Simulation summary

We ran r²SCAN on an O atom (neighbours Ga at 1.85 Å (which has 4 O), Zn at 1.88 Å (4 O), Zn at 1.91 Å (5 O); 5.19 Å from the defect) at an O vacancy holding one H (charge 0; as H on metal; the missing O was bonded to 3 Ga; nearest metals Ga at 1.8 Å, Ga at 1.9 Å, Ga at 2.3 Å, Ga at 2.9 Å and Ga at 3.3 Å) in amorphous Ga-Zn oxide (Ga:Zn = 5:1) (remark: a learned potential made the glass; this form is never the stable one in HSE06) and found that its s-like net spin within the atom's PAW radius is 0.008 electrons and its l = 1 projected spin population in the atom's PAW augmentation sphere is 0.074 electrons. When the gas-phase dissociative electron attachment e⁻ + TiCl2(NMe2) → TiCl2 + NMe2⁻ is calculated with B2GP-PLYP-D3(BJ)//ωB97X-D3(BJ) (remark: not checked against measurements), the thermochemical threshold at 0 K is 3.07 eV. We ran a mean-field microkinetic model on optB88-vdW//rev-vdW-DF2 (worse than guessing on published processes) on the thermal ALD sequence of RuH₂(PF₃)₄ followed by Al(CH₃CH(CH₂)CH₃)3 for RuAl growth on (100)-oriented, Al-terminated RuAl (doses: 10 Pa for 2 s then 100 Pa for 10 s, with 5 s purges) (remark: this model missed its lab check; growth from the precursor alone may be false; the cycles deposit an excess of the co-reactant's metal, off the film's composition; the amount may depend on the film's assumed reach; the co-reactant alone keeps depositing its own metal) and found that its net growth per cycle (GPC) of Al at 400 °C is 7.2e+06 atoms/nm² and its net growth per cycle (GPC) of Ru at 400 °C is 1.7 atoms/nm². We ran r2SCAN with semicore states on an O atom (bonded to 3 In at 2.08 to 2.16 Å) in amorphous In-Ga-Zn oxide (In:Ga:Zn = 3:1:2) (defect-free, quenched sample 1) (remark: such values missed their lab check; a learned potential made the glass) and found that its ¹⁷O quadrupolar coupling constant C_Q is 4.20 MHz. We ran r²SCAN on the Σ17(223)[11̄0] STGB in diamond-cubic Si (remark: not checked against measurements; a lower structure may exist; may depend on the cell's size) and found that its GB energy is 0.498 J/m^2 and its grain boundary expansion (excess volume per unit area) is 0.22 angstrom. When gaseous IrF2Cl (name: chlorodifluoroiridium) is calculated with r2SCAN-D4//ωB97X-D3(BJ) (remark: the singlet is spin-contaminated, so the true gap is probably about twice this), the singlet–triplet electronic energy gap (ES − ET) is 0.32 eV. We ran rev-vdW-DF2 on the CH₂CHCCH adsorbate on Rh(211) and found that its adsorption-induced change in zero-point energy is 0.03 eV, its Bader charge on the adsorbate (net) is -0.42 e, its Δφ on adsorption at 1.07 nm² per adsorbate is -0.44 eV and its largest harmonic frequency of the adsorbed species is 3016 cm⁻¹. When the CH₃CH₂CH adsorbate on the N/Ti-terminated TiN(100) facet is calculated with optB88-vdW//rev-vdW-DF2 (remark: the same calculation in rev-vdW-DF2 missed its lab check), the formation energy w.r.t. CH₄(g) + H₂(g) is 2.87 eV. We ran B3LYP-D4/C-PCM on aqueous Hf(OH)3-OAl(OH)2(H2O) (before any attack on the bond shown by the dash) and found that its interatomic distance r(Hf-O) for the bond to the departing group is 1.938 angstrom. When an isolated pair of neutral Xe and Re atoms (lowest electronic state found, relative to the separate atoms) is calculated with scalar-relativistic CCSD(T) (remark: not checked against measurements), the interatomic potential at 0.5 Å is 4299.1 eV, the interatomic potential at 0.6 Å is 2384.8 eV, the interatomic potential at 0.7 Å is 1380.2 eV, the interatomic potential at 0.8 Å is 824.6 eV, the interatomic potential at 0.9 Å is 515.3 eV and the interatomic potential at 1 Å is 332.0 eV. We ran r²SCAN on a free-standing 0.43 nm thick (0001) film of Ru in P63/mmc (2 atomic layers, 300 K, current along [11-20]) (remark: not checked against measurements) and found that its width-normalized ballistic conductance is 8.71 G₀/nm, its G_ballistic/A is 1.58 ×10¹⁵ S/m², its ballistic conductance per unit area normalised by its bulk value is 1.08 and its σ/σ_bulk (same constant τ) is 0.796. When CNH* → CN* + H* on the Si-terminated tetragonal MoSi₂(112) surface is calculated with r2SCAN+rVV10//rev-vdW-DF2 (remark: not checked against measurements), the energy of reaction with all species adsorbed separately is -0.18 eV. We ran r2SCAN+rVV10 on the reaction Si-N + H2 → Si-H + H-N of one molecule with one Si-N bond in amorphous SiBCN with 8 at.% H (Si₂₈B₂₄N₅₄C₈H₁₀ model) (at one 1.77 Å bond picked as typical, with the attacked Si bonded to 4 N, and the leaving N to 1 B and 2 Si at angles of 110° and 130° to the bond, with the molecule beside it, before it reacts) (remark: the glass is a bond-switching model) and found that its Si···N separation of the attacked centre and the leaving atom is 1.77 angstrom, its distance between the attacked Si and the attacking H of the molecule is 4.95 angstrom, its distance of the transferred hydrogen from the incoming molecule's attacking hydrogen is 0.75 angstrom and its distance of the transferred hydrogen atom from the leaving nitrogen atom is 3.86 angstrom. We ran ωB97M-V/C-PCM//B3LYP-D4 on the aqueous cleavage of the Si-N bond of SiH(NH2)2-NHSiH3 (a cluster model of hydrogen-rich nitride or polysilazane) by F⁻ (3 further explicit waters, etchant at 1 mol/L, associative path) (remark: this method missed its lab check) and found that its product-complex free energy at 25 °C, referenced to the free reactants is 9.2 kJ/mol. When SiMeCl3 adsorbed on bare Co(0001) (coverage 1.19 per nm², reacted: split into SiCH3Cl (on Co) and 2 × Cl (on Co), 2 Si-Cl bonds opened) is calculated with rev-vdW-DF2 (remark: the same calculation in r2SCAN+rVV10 missed its lab check; other products may be lower), the adsorption energy of the reacted state relative to the gas-phase molecule (negative if exothermic) is -2.27 eV. When the reaction SiH2CH3* → CH3* + SiH2* on Si-terminated CoSi2(111) is calculated with r2SCAN+rVV10//rev-vdW-DF2 (remark: not checked against measurements), the energy of reaction with all species adsorbed separately is -0.21 eV.